We ran DFT (r2SCAN) on ZnHgBaF$_{6}$ in P312 and found that its formation energy is -2.75 eV per atom.

We ran DFT (r2SCAN) on U$_{2}$BaS$_{5}$ in P2$_{1}$/c and found that its formation energy is -2.04 eV per atom.

We ran DFT (r2SCAN) on Cu$_{2}$Ir in C2/m and found that its formation energy is 0.05 eV per atom.

We ran r2SCAN+rVV10 on ZrP$_{2}$Se in Pm and found that its formation energy is -0.92 eV per atom.

We ran r2SCAN+rVV10 on CuRbAsCl$_{6}$ in C2 and found that its formation energy is -1.12 eV per atom.

We ran r2SCAN+rVV10 on C$_{12}$H$_{8}$Br$_{2}$GeN$_{2}$ in C2/c and found that its formation energy is -0.07 eV per atom.

We ran r2SCAN+rVV10 on C$_{17}$H$_{13}$F$_{3}$N$_{2}$O$_{3}$S in P$\bar{1}$ and found that its formation energy is -0.22 eV per atom.

We ran DFT (r2SCAN) on MgHfZrZn in P4mm and found that its formation energy is -0.10 eV per atom.

We ran DFT (r2SCAN) on Al$_{3}$MgCa in I$\bar{4}$m2 and found that its formation energy is -0.20 eV per atom.

When La$_{3}$SbSe$_{2}$ in Immm is calculated with r2SCAN+rVV10, the formation energy is -2.02 eV per atom.

We ran DFT (r2SCAN) on Zn$_{23}$Zr$_{6}$ in Fm$\bar{3}$m and found that its formation energy is -0.27 eV per atom.

When FeSrSi in P4/nmm is calculated with r2SCAN+rVV10, the formation energy is -0.26 eV per atom.